Calculated properties

wurtzite GaN, Li incorporated on the Ga sublattice next to O incorporated on the N sublattice, charge 0, spin 1/2, about Cs symmetry, nucleus: N with 4 Ga at 1.95 to 1.96 Å, 2.99 Å from the atom with the most spin, mean of 2 alike by DD-PBE0 on HSE06 geometries → isotropic ¹⁴N hyperfine coupling a 3.54 MHz, axial ¹⁴N hyperfine coupling b (A∥ = a + 2b) 2.67 MHz, quadrupole coupling eQVzz/h of ¹⁴N 0.25 MHz, net spin on the atom (in its Voronoi cell) 0.047 electrons